LaCoSeO6 (P312) by r2SCAN+U -> Co quadrupolar coupling magnitude 7.17 MHz, position of the highest-frequency peak in the cobalt NQR spectrum 1.54 MHz, principal EFG component V$_{zz}$ at the Se site 2.00 ×10²¹ V/m², (V$_{xx}$ − V$_{yy}$)/V$_{zz}$ at the Se site 0.00, principal EFG component V$_{zz}$ at the O site 12.9 ×10²¹ V/m², (V$_{xx}$ − V$_{yy}$)/V$_{zz}$ at the O site 0.78